1. rock-salt TaC, Sc_Ta, 1 in 27: DFT-r2SCAN substitution energy -1.29 eV
2. TiNb6Ga [Amm2], W_Ti, 1 in 4: SevenNet-l3i5 (machine-learned potential) substitution energy 0.34 eV
3. Hf3Si2 [P4/mbm], Pd substituting for Si, 1 in 12: AM05 (remark: doubtful: it includes the strain energy of another functional's geometry) substitution energy 1.44 eV
4. Sc3ZrGa12 [P4/mmm], Nb substituting for Sc (site 2 of 2), 1 in 6: DFT-HSE06 substitution energy 1.41 eV
5. Fr2ZnTe2 [C2/c], I substituting for Te, 1 in 12: DFT (LDA) (remark: doubtful: it includes the strain energy of another functional's geometry) substitution energy 0.09 eV
6. HfTi5C3 [C2/m], Mo substituting for Hf, 1 in 4: DFT-PBEsol substitution energy 0.03 eV
7. Hf4SiN2 [Cmcm], In_Si, 1 in 4: DFT-r2SCAN substitution energy 1.95 eV
8. beta-MoGe2, Sr_Mo, 1 in 9: BEEF-vdW substitution energy 2.70 eV
9. chalcopyrite MgGeP2, Hf_Mg, 1 in 8: DFT-PBEsol (remark: doubtful) substitution energy 1.19 eV
10. BaMnGa3 [P4/mmm], Ge_Ga, 1 in 18: DFT-PBEsol (remark: doubtful) substitution energy -0.35 eV
11. Rb2PdHg2Cl8 [C2/m], S substituting for Cl (1-fold site), 1 in 16: DFT-r2SCAN substitution energy 1.84 eV
12. CdAlSbTe [R3m], Zn_Cd, 1 in 7: DFT-PBEsol substitution energy -0.05 eV